{"formula": "LaRuPd2Al4", "sg": "R-3m", "case": "neutral Al-on-Ru antisite, 32-atom cell, from the pure elements", "xc": "r2SCAN+SOC", "remark": "doubtful: it includes the strain energy of another functional's geometry", "formation energy E_f [eV]": 1.9}
{"formula": "trigonal HgSbP(11-20) slab", "sg": "P3m1", "case": "9.6 Å thick", "xc": "optB86b-vdW", "remark": "doubtful: it includes the strain energy of another functional's geometry", "surface energy [J/m^2]": 0.5}